{"compound": "Cs₃NbOS₃", "space_group": "R3m", "method": "r2SCAN+rVV10", "EFG V_zz (S) [×10²¹ V/m²]": -1.12, "EFG asymmetry parameter η at the S site": 0.34, "unsigned quadrupole coupling constant (QCC) of S [MHz]": 1.88, "position of the highest-frequency peak in the sulfur NQR spectrum [MHz]": 0.959}
{"compound": "LaMg₂Au₂Ge₂", "space_group": "R3̄m", "method": "r²SCAN", "EFG V_zz (La) [×10²¹ V/m²]": 4.36, "EFG asymmetry parameter η at the La site": 0.00, "unsigned quadrupole coupling constant (QCC) of La [MHz]": 21.7, "position of the highest-frequency peak in the lanthanum NQR spectrum [MHz]": 4.65, "EFG V_zz (Mg) [×10²¹ V/m²]": 1.08, "EFG asymmetry parameter η at the Mg site": 0.00}
{"compound": "Ca₂YRh₉", "space_group": "R3̄m", "method": "r²SCAN", "EFG V_zz (Ca) [×10²¹ V/m²]": 0.42, "EFG asymmetry parameter η at the Ca site": 0.00, "unsigned quadrupole coupling constant (QCC) of Ca [MHz]": 0.414, "position of the highest-frequency peak in the calcium NQR spectrum [MHz]": 0.089, "EFG V_zz (Y) [×10²¹ V/m²]": 7.23, "EFG asymmetry parameter η at the Y site": 0.00}
{"compound": "Na2LiPbBr5", "space_group": "Cmc21", "method": "r2SCAN+rVV10", "EFG V_zz (Li) [×10²¹ V/m²]": 0.053, "EFG asymmetry parameter η at the Li site": 0.68, "unsigned quadrupole coupling constant (QCC) of Li [MHz]": 0.051, "position of the highest-frequency peak in the lithium NQR spectrum [MHz]": 0.027, "EFG V_zz (Pb) [×10²¹ V/m²]": 3.49, "EFG asymmetry parameter η at the Pb site": 0.04}
{"compound": "Li₂BaSiS₄", "space_group": "I4̄2m", "method": "r²SCAN", "EFG V_zz (Li) [×10²¹ V/m²]": 0.174, "EFG asymmetry parameter η at the Li site": 0.00, "unsigned quadrupole coupling constant (QCC) of Li [MHz]": 0.168, "position of the highest-frequency peak in the lithium NQR spectrum [MHz]": 0.084, "EFG V_zz (Ba) [×10²¹ V/m²]": -2.37, "EFG asymmetry parameter η at the Ba site": 0.00}
{"compound": "C₈H₈Br₂N₂OSTe", "space_group": "P1̄", "method": "r2SCAN+rVV10", "EFG V_zz (O) [×10²¹ V/m²]": 16.5, "EFG asymmetry parameter η at the O site": 0.24, "unsigned quadrupole coupling constant (QCC) of O [MHz]": 10.2, "position of the highest-frequency peak in the oxygen NQR spectrum [MHz]": 3.03, "EFG V_zz (Te) [×10²¹ V/m²]": 69.4, "EFG asymmetry parameter η at the Te site": 0.72}
{"compound": "LaAg₂O₄", "space_group": "I4₁/a", "method": "r²SCAN", "EFG V_zz (La) [×10²¹ V/m²]": 2.23, "EFG asymmetry parameter η at the La site": 0.64, "unsigned quadrupole coupling constant (QCC) of La [MHz]": 11.1, "position of the highest-frequency peak in the lanthanum NQR spectrum [MHz]": 2.28, "EFG V_zz (Ag) [×10²¹ V/m²]": 5.85, "EFG asymmetry parameter η at the Ag site": 0.83}
{"compound": "CoNiZnAl", "space_group": "P4mm", "method": "r²SCAN", "EFG V_zz (Al) [×10²¹ V/m²]": 0.03}
{"compound": "Bi₅Ge₂O₁₂", "space_group": "C2/m", "method": "r²SCAN", "EFG V_zz (Ge) [×10²¹ V/m²]": -7.90, "EFG asymmetry parameter η at the Ge site": 0.54, "unsigned quadrupole coupling constant (QCC) of Ge [MHz]": 37.4, "position of the highest-frequency peak in the germanium NQR spectrum [MHz]": 6.09}
{"compound": "MgV2I6", "space_group": "C2/m", "method": "r2SCAN+U+rVV10", "EFG V_zz (Mg) [×10²¹ V/m²]": -0.043, "EFG asymmetry parameter η at the Mg site": 0.44, "unsigned quadrupole coupling constant (QCC) of Mg [MHz]": 0.207, "position of the highest-frequency peak in the magnesium NQR spectrum [MHz]": 0.060, "EFG V_zz (V) [×10²¹ V/m²]": 0.28, "EFG asymmetry parameter η at the V site": 0.08}
{"compound": "Nb₅AlAs₂", "space_group": "I4/mcm", "method": "r²SCAN", "EFG V_zz (Al) [×10²¹ V/m²]": 0.69, "EFG asymmetry parameter η at the Al site": 0.00, "unsigned quadrupole coupling constant (QCC) of Al [MHz]": 2.45, "position of the highest-frequency peak in the aluminum NQR spectrum [MHz]": 0.734, "EFG V_zz (As) [×10²¹ V/m²]": 11.0, "EFG asymmetry parameter η at the As site": 0.46}
{"compound": "C₁₁H₁₀AgF₃N₆O₃S", "space_group": "P1̄", "method": "r2SCAN+rVV10", "EFG V_zz (Ag) [×10²¹ V/m²]": -12.6, "EFG asymmetry parameter η at the Ag site": 0.49, "EFG V_zz (S) [×10²¹ V/m²]": 2.67, "EFG asymmetry parameter η at the S site": 0.23, "unsigned quadrupole coupling constant (QCC) of S [MHz]": 4.48, "position of the highest-frequency peak in the sulfur NQR spectrum [MHz]": 2.26}